{"compound": "Pb2HfSnO6 (lead hafnium tin oxide)", "space_group": "P4/mmm", "system": "with the lattice vectors of Pb2TiSnO6", "method": "DFT-PBE", "⟨dNN⟩ [Å]": 2.186, "⟨dNN⟩ (Hf site, 6-fold coordination) [Å]": 2.029}
{"compound": "Zn2AsI", "space_group": "R3m", "system": "+2% biaxial (0001) strain at constant perpendicular cell length", "method": "DFT-PBEsol", "⟨dNN⟩ [Å]": 2.488, "smallest first-neighbour distance of arsenic [Å]": 2.348, "longest As–X distance (X = first-shell neighbor) [Å]": 2.449}
{"compound": "TiNbC2 (titanium niobium carbide)", "space_group": "R-3m", "system": "+1.8% shear, axes [1-100] and [11-20]", "method": "DFT (r2SCAN)", "⟨dNN⟩ [Å]": 2.185, "smallest first-neighbour distance of carbon [Å]": 2.177, "longest C–X distance (X = first-shell neighbor) [Å]": 2.230}
{"compound": "Pt2Si (diplatinum silicide)", "space_group": "P6_3/mmc", "system": "with the lattice vectors of Ni2Si", "method": "DFT-PBEsol", "⟨dNN⟩ [Å]": 2.308, "average distance from the Pt site to its first coordination shell [Å]": 2.497}
{"compound": "ordered HfSe1.5Te0.5", "space_group": "P3m1", "system": "with the lattice vectors of Pt2Se3Te", "method": "PBE+D3(BJ)", "⟨dNN⟩ [Å]": 2.610, "⟨dNN⟩ (Hf site, 6-fold coordination) [Å]": 2.629}
{"compound": "GeAs2S2Te2", "system": "free-standing 2D crystal", "method": "DFT (LDA)", "⟨dNN⟩ [Å]": 2.631, "thickness between the outermost atoms [Å]": 9.610, "a-axis length [Å]": 3.818, "⟨dNN⟩ (As site, 3-fold coordination) [Å]": 2.538}
{"compound": "ordered Cd0.5Hg0.5S0.5Te0.5", "space_group": "R3m", "system": "+1.5% shear, axes [1-100] and [0001]", "method": "DFT-PBEsol", "⟨dNN⟩ [Å]": 2.601, "smallest first-neighbour distance of tellurium [Å]": 2.763, "longest Te–X distance (X = first-shell neighbor) [Å]": 2.815}
{"compound": "ordered In0.5Al0.5N", "space_group": "P3m1", "system": "uniaxial [0001] strain of +3%, laterally clamped", "method": "DFT-PBE", "⟨dNN⟩ [Å]": 1.990, "smallest first-neighbour distance of indium [Å]": 2.135, "longest In–X distance (X = first-shell neighbor) [Å]": 2.252}
{"compound": "AuAlSb4O12", "space_group": "P2/m", "system": "+1.6% biaxial (010) strain at constant perpendicular cell length", "method": "DFT-PBE", "⟨dNN⟩ [Å]": 2.044, "smallest first-neighbour distance of oxygen [Å]": 1.980, "longest O–X distance (X = first-shell neighbor) [Å]": 2.299}
{"compound": "TaWRh6 intermetallic", "space_group": "P4/mmm", "method": "DFT (r2SCAN)", "⟨dNN⟩ [Å]": 2.705, "a-axis length [Å]": 3.853, "lattice constant c [Å]": 7.716, "⟨dNN⟩ (Rh site, 12-fold coordination) [Å]": 2.726}
{"compound": "WZrS2Te2", "space_group": "P-6m2", "system": "with the lattice vectors of WReS2Te2", "method": "PBE+D3(BJ)", "⟨dNN⟩ [Å]": 2.621, "⟨dNN⟩ (Zr site, 6-fold coordination) [Å]": 2.532}
{"compound": "LiB (lithium monoboride)", "space_group": "P6_3/mmc", "system": "+6.75% shear, axes [0001] and [1-100]", "method": "DFT-PBEsol", "⟨dNN⟩ [Å]": 1.934, "smallest first-neighbour distance of lithium [Å]": 2.313, "longest Li–X distance (X = first-shell neighbor) [Å]": 2.315}